| Crystal | Symmetry | Method | Remark | Result |
|---|---|---|---|---|
| monoclinic As5Te7I | No. 8 | r²SCAN with spin–orbit coupling | The undoped crystal's own electrons and holes change the coefficient by 10 μV/K or more up to 10¹⁹ per cm³ at 600 K and up to 10²⁰ at 900 K, and the second set's often at heavier doping and lower temperature too. Those values, of which some even have their sign reversed, hang on the gap, and on giving electrons and holes the same relaxation time. r2SCAN usually makes a gap too narrow. HSE06 gives these bands a gap of 0.57 eV | intrinsic electrical conductivity divided by the relaxation time at room temperature 0.0035 ×10¹⁸ per Ω m s; intrinsic electrical conductivity divided by the relaxation time at 600 K 0.33 ×10¹⁸ per Ω m s; intrinsic electrical conductivity divided by the relaxation time at 900 K 1.7 ×10¹⁸ per Ω m s |
| GeAs2Te4 | R-3m | r²SCAN with spin–orbit coupling | The undoped crystal's own electrons and holes change the coefficient by 10 μV/K or more up to 10¹⁸ per cm³ at 300 K, up to 10¹⁹ at 600 K and up to 10²⁰ at 900 K, and the second set's often at heavier doping and lower temperature too. Those values, of which some even have their sign reversed, hang on the gap, and on giving electrons and holes the same relaxation time. r2SCAN usually makes a gap too narrow. HSE06 gives these bands a gap of 0.31 eV | σa/τ (undoped, 300 K) 0.37 ×10¹⁸ per Ω m s; σa/τ (undoped, 600 K) 3.8 ×10¹⁸ per Ω m s; σa/τ (undoped, 900 K) 12 ×10¹⁸ per Ω m s; undoped conductivity σ along lattice vector c divided by scattering time τ at room temperature 0.21 ×10¹⁸ per Ω m s; undoped conductivity σ along lattice vector c divided by scattering time τ at 600 K 2.2 ×10¹⁸ per Ω m s; undoped conductivity σ along lattice vector c divided by scattering time τ at 900 K 6.6 ×10¹⁸ per Ω m s |
| orthorhombic CuSnIrS4 | No. 74 | r²SCAN with spin–orbit coupling | The undoped crystal's own electrons and holes change the coefficient by 10 μV/K or more up to 10¹⁹ per cm³ at 900 K, and the second set's often at heavier doping and lower temperature too. Those values hang on the gap, and on giving electrons and holes the same relaxation time. r2SCAN usually makes a gap too narrow. HSE06 gives these bands a gap of 1.54 eV | σa/τ (undoped, 600 K) 0.00059 ×10¹⁸ per Ω m s; σa/τ (undoped, 900 K) 0.025 ×10¹⁸ per Ω m s; intrinsic electrical conductivity in the b direction divided by the relaxation time at 600 K 0.00097 ×10¹⁸ per Ω m s; intrinsic electrical conductivity in the b direction divided by the relaxation time at 900 K 0.035 ×10¹⁸ per Ω m s; undoped conductivity σ along lattice vector c divided by scattering time τ at 600 K 0.00061 ×10¹⁸ per Ω m s; undoped conductivity σ along lattice vector c divided by scattering time τ at 900 K 0.025 ×10¹⁸ per Ω m s |
| monoclinic CuGaSeS | No. 9 | HSE06 with spin–orbit coupling | - | σ/τ (undoped, best-conducting axis, 900 K) 0.00011 ×10¹⁸ per Ω m s; undoped electrical conductivity over relaxation time along the second principal axis at 900 K 9.9e-05 ×10¹⁸ per Ω m s; undoped σ/τ along the least conducting axis at 900 K 9.8e-05 ×10¹⁸ per Ω m s |
| tetragonal BaSrAg2S2F2 | No. 99 | r²SCAN with spin–orbit coupling | - | σa/τ (undoped, 900 K) 0.00017 ×10¹⁸ per Ω m s; undoped conductivity σ along lattice vector c divided by scattering time τ at 900 K 7.9e-05 ×10¹⁸ per Ω m s |
| rhombohedral RbBiS2 | No. 166 | HSE06 with spin–orbit coupling | - | intrinsic electrical conductivity divided by the relaxation time at 900 K 0.0021 ×10¹⁸ per Ω m s |
| tetragonal ZnIn2SnSb4 | No. 121 | HSE06 with spin–orbit coupling | - | intrinsic electrical conductivity divided by the relaxation time at room temperature 0.012 ×10¹⁸ per Ω m s; intrinsic electrical conductivity divided by the relaxation time at 600 K 0.21 ×10¹⁸ per Ω m s; intrinsic electrical conductivity divided by the relaxation time at 900 K 0.72 ×10¹⁸ per Ω m s |
| 3R-ZrCl2 | - | r²SCAN with spin–orbit coupling | The undoped crystal's own electrons and holes change the coefficient by 10 μV/K or more up to 10¹⁸ per cm³ at 900 K, and the second set's often at heavier doping and lower temperature too. Those values hang on the gap, and on giving electrons and holes the same relaxation time. r2SCAN usually makes a gap too narrow. HSE06 gives these bands a gap of 1.36 eV | intrinsic electrical conductivity divided by the relaxation time at 600 K 0.0012 ×10¹⁸ per Ω m s; intrinsic electrical conductivity divided by the relaxation time at 900 K 0.050 ×10¹⁸ per Ω m s |
| tetragonal Cu2MgSnS4 | No. 121 | HSE06 with spin–orbit coupling | - | intrinsic electrical conductivity divided by the relaxation time at 900 K 0.00078 ×10¹⁸ per Ω m s |
| perovskite BaHfS3 | - | r²SCAN with spin–orbit coupling | - | intrinsic electrical conductivity divided by the relaxation time at 900 K 0.0014 ×10¹⁸ per Ω m s |
| Sb2AsSe2 | C2/m | HSE06 with spin–orbit coupling | - | undoped σ/τ along the least conducting axis at room temperature 0.0021 ×10¹⁸ per Ω m s; undoped σ/τ along the least conducting axis at 600 K 0.095 ×10¹⁸ per Ω m s; undoped σ/τ along the least conducting axis at 900 K 0.50 ×10¹⁸ per Ω m s |
| monoclinic Cu2HgGeSeS3 | No. 8 | HSE06 with spin–orbit coupling | - | intrinsic electrical conductivity divided by the relaxation time at 600 K 0.00044 ×10¹⁸ per Ω m s; intrinsic electrical conductivity divided by the relaxation time at 900 K 0.018 ×10¹⁸ per Ω m s |